Simulation summary

| compound | system | theory | remark | result |
|---|---|---|---|---|
| α-cristobalite SiO2(101) surface with 4.9 single silanol groups/nm² | reaction O-W(NtBu)2(NMe2)* + H2O2 → O-W(NtBu)2(OOH)* + HNMe2 (co-reactant's ligand exchange; following O-H* + W(NtBu)2(NMe2)2 → O-W(NtBu)2(NMe2)* + HNMe2; the grafted W is bonded to one O of the surface), A_cell = 1.63 nm² | r²SCAN+rVV10 | - | equilibrium length of the product's newly created W-O bond 1.96 Å; equilibrium length of the product's newly created H-O bond 0.96 Å |
| interstitial O near the a-HfO2/a-InGa3Zn2O8 interface | depth 1.1 Å in amorphous InGa3Zn2O8 measured from interface 1, bonds to 1 Hf and 1 O in the +2 charge state and to 1 Ga, 1 Hf and 1 In in the -2 state | HSE06 | one site in one model; this method missed its lab check | isotropic O-17 hyperfine coupling constant of the atom with the largest spin density, charge state +1 -44.1 MHz |
| amorphous In2O3 | O atom (bonded to 4 In at 2.07 to 2.21 Å), quenched sample no. 6, free of defects | HSE06 on r²SCAN geometries | such values missed their lab check; a learned potential made the glass | ¹⁷O NMR quadrupolar coupling parameter C_Q 1.16 MHz |
| m-ZrO2 | substitutional Al on the Zr site adjacent to interstitial H, charge +1, spin 1/2, about C1 symmetry, nucleus: O with 4 Zr at 2.15 to 2.33 Å, 2.54 Å from the atom with the most spin | r²SCAN on HSE06 geometries | a lower, rearranged state exists; in a test radical the isotropic part was over 25% off the all-electron value | ¹⁷O hyperfine coupling (Axx + Ayy + Azz)/3 -6.74 MHz; axial component of the ¹⁷O hyperfine tensor, (A∥ − A_iso)/2 -4.83 MHz |